| Crystal | Space group | System | expt. | Theory | Result |
|---|---|---|---|---|---|
| La2Pt | P2_1/c | - | - | r2SCAN meta-GGA | cell volume per atom 31.4 A^3/atom |
| Li2Mn3N3 | Pmmn | - | - | r2SCAN meta-GGA | largest local moment 3.30 μ_B; saturation magnetization 0.00 T; absolute DOS spin polarization at EF 0.0 %; ferromagnetic stabilization energy relative to the lowest competing magnetic order -414 meV per magnetic atom |
| K2LiVF6 | Fm-3m | - | - | r2SCAN+U | calculated density 3.26 g cm⁻³ |
| tantalum oxytribromide | P4_2/mnm | - | - | r2SCAN+rVV10 | cell volume per atom 25.8 A^3/atom |
| Ti3Nb2Ni9In5 | C2 | - | - | r2SCAN meta-GGA | E_f -0.28 eV per atom |
| Cs2CaCl4 | I4/mmm | - | - | DD-r2SCANH with spin-orbit coupling | calculated VBM–CBM gap 8.61 eV |
| Ti6CSb2N | Fm-3m | - | - | GGA-PBE | shear modulus G 23 GPa; tensile modulus 66 GPa |
| AgCr2O4(SO4)2 | P-1 | - | - | r2SCAN meta-GGA | calculated density 3.26 g cm⁻³; E_compound − E_competing phases 54 meV per atom; energy of cohesion 4.35 eV per atom; DOS at the Fermi level 0.08 per eV per atom |
| Li2NiIO6 | R3 | - | - | r2SCAN+U | calculated density 4.75 g cm⁻³; E_compound − E_competing phases 15 meV per atom |
| CdScInS4 | Imma | - | - | r2SCAN meta-GGA | calculated density 4.15 g cm⁻³; E_compound − E_competing phases 20 meV per atom; energy of cohesion 4.06 eV per atom |
| YAg2In | Fm-3m | - | - | r2SCAN meta-GGA | K0 85 GPa |
| BaFe2Cl8 | I-4 | - | - | r2SCAN+rVV10 | cell volume per atom 28.9 A^3/atom |
| cubic K2TeBr6 | Fm-3m | - | - | HSE06 hybrid DFT | calculated direct band gap 2.73 eV |
| KLaTe2 | R-3m | - | - | r2SCAN+rVV10 | shear modulus G 17 GPa; tensile modulus 43 GPa |
| LuMn2Ge2 | I4/mmm | - | - | GGA-PBE | cell volume per atom 16.4 A^3/atom |
| KLiBi2Te4 | R-3m | - | - | HSE06 with spin-orbit coupling | Eg,dir − Eg (HSE06+SOC) 0.08 eV; HSE06 band gap reduction due to spin-orbit coupling 0.89 eV |
| MgFeO2 | C2/c | - | - | r2SCAN+U | largest local moment 3.40 μ_B; saturation magnetization 0.00 T; ferromagnetic stabilization energy relative to the lowest competing magnetic order -25 meV per magnetic atom |
| Ca3AlSb3 | Pnma | - | band gap = 0.65 eV | HSE06 hybrid DFT | calculated direct band gap 0.77 eV; calculated band gap with SOC 0.56 eV |
| Ti2NbB6 | P6/mmm | NM calculation | - | r2SCAN meta-GGA | shear modulus G 251 GPa; tensile modulus 575 GPa |
| B8 manganese(II) oxide | - | - | MnO (Fm-3m): density = 5.4 g/cm³ (298 K) | r2SCAN+U | calculated density 5.34 g cm⁻³ |
| LiCaF3 | R3c | - | - | r2SCAN+rVV10 | cell volume per atom 10.9 A^3/atom |
| NiGaVO5 | C2/c | - | - | r2SCAN+U | cell volume per atom 11.7 A^3/atom |
| lithium borohydride | P2_1 | - | - | DD-RSH-CAM | calculated DD-RSH-CAM direct–fundamental gap difference Eg,dir − Eg 0.38 eV |
| alpha-chromia | - | - | - | r2SCAN+rVV10 | magnetic moment per atom 0.00 μB/atom |